BN in the cubic F-43m structure with 3.12% of the N atoms replaced by O (2.7×10²¹ cm⁻³), neutral dopants on a regular lattice, r2SCAN cell of the dopant-free crystal, SOC off by HSE06 on r2SCAN geometries (remark: not checked against measurements) -> fraction of spectral weight remaining in the unfolded band at the Fermi surface (FS) 55 %, O character of the band at the Fermi surface 8.6 %, projection of the pristine host band onto the atom the dopant replaces, at the Fermi surface 1.3 %